First-principles data

[r2SCAN, averaged at 300 K, over all directions] Ga4SiS4 (space group Pa-3): avg. mh* = 1.04 m0
[r2SCAN+rVV10, averaged at 300 K] strontium zinc oxide (space group Pnma): avg. mh* = 2.17 m0
[r2SCAN+rVV10, without spin-orbit coupling, averaged at 300 K, over all directions] Ho5V2O12 (space group C2/m): avg. mh* = 2.40 m0
[r2SCAN+rVV10, averaged at 300 K] yttrium orthoaluminate perovskite: avg. mh* = 2.27 m0
[r2SCAN+U+rVV10, without spin-orbit coupling, averaged at 300 K, over all directions] monoclinic gadolinium molybdate: avg. mh* = 8.89 m0
[r2SCAN, averaged at 300 K, over all directions] orthorhombic ZnSiN2 (space group Pna21): avg. mh* = 1.35 m0
[r2SCAN+U+rVV10, without spin-orbit coupling, averaged at 300 K, over all directions] La2MgNiO6 (lanthanum magnesium nickel oxide) (space group R-3): avg. mh* = 2.75 m0
[r2SCAN+rVV10, averaged at 300 K] BaZn2O3 (space group Immm): avg. mh* = 1.05 m0
[r2SCAN, averaged at 300 K, over all directions] Bi15ScO24 (space group Pm): avg. mh* = 3.51 m0
[r2SCAN, averaged at 300 K, over all directions] 2H-copper scandium oxide (space group P63/mmc): avg. mh* = 3.23 m0
[r2SCAN, averaged at 300 K, over all directions] La4O4Se3 (space group Amm2): avg. mh* = 0.39 m0
[r2SCAN, averaged at 300 K, over all directions] SrSiO3 (space group Pm-3m): avg. mh* = 1.58 m0
[r2SCAN+rVV10, without spin-orbit coupling, averaged at 300 K, over all directions] Ag2AlBS4 (space group I-4): avg. mh* = 1.11 m0
[r2SCAN, averaged at 300 K, over all directions] CuTaO3 (copper tantalum oxide) (space group R-3c): avg. mh* = 3.51 m0
[r2SCAN+rVV10, without spin-orbit coupling, averaged at 300 K, over all directions] CaGeSe2 (space group R-3m): avg. mh* = 0.51 m0
[r2SCAN+rVV10, averaged at 300 K] Ca2(O2)F2 (space group P-3m1) (remark: or more): avg. mh* = 50.00 m0
[r2SCAN+rVV10, averaged at 300 K] CsSmCdSe3 (cesium samarium cadmium selenide) (space group Cmcm): avg. mh* = 0.88 m0
[r2SCAN+rVV10, without spin-orbit coupling, averaged at 300 K, over all directions] LiSr2ReN4 (lithium strontium rhenium nitride) (space group P21/m): avg. mh* = 1.98 m0
[r2SCAN, averaged at 300 K, over all directions] CdZn3O4 (cadmium zinc oxide) (space group P3m1): avg. mh* = 2.55 m0
[r2SCAN+rVV10, without spin-orbit coupling, averaged at 300 K, over all directions] Sr2VN3 (space group C2/c): avg. mh* = 1.61 m0
[r2SCAN+rVV10, without spin-orbit coupling, averaged at 300 K, over all directions] Cs4TlBr6 (cesium thallium bromide) (space group P4/mnc): avg. mh* = 1.37 m0
[r2SCAN+rVV10, averaged at 300 K] GaSiO3 (space group P-31m): avg. mh* = 0.66 m0
[r2SCAN+rVV10, without spin-orbit coupling, averaged at 300 K, over all directions] pyroxene-type BiGaO3: avg. mh* = 1.60 m0
[r2SCAN, averaged at 300 K, over all directions] KLaSiS4 (space group P21): avg. mh* = 1.04 m0